{"compound": "uncovered NiAl(110) substrate", "system": "recoil ejection of Ni from the surface, Ni kicked along the outward surface normal, bonded to the surface by 4 Ni-Ni and 6 Ni-Al bonds, 0.17 Å beneath the topmost atom, 0.92 nm² supercell, T = 0 K", "method": "r2SCAN molecular dynamics", "remark": "not checked against measurements", "outward kinetic energy of escaped nickel (estimated, 6.227 eV recoil) [eV]": 0.01, "outward kinetic energy of escaped nickel (estimated, 6.569 eV recoil) [eV]": 0.33, "outward kinetic energy of escaped nickel (estimated, 8.647 eV recoil) [eV]": 2.42}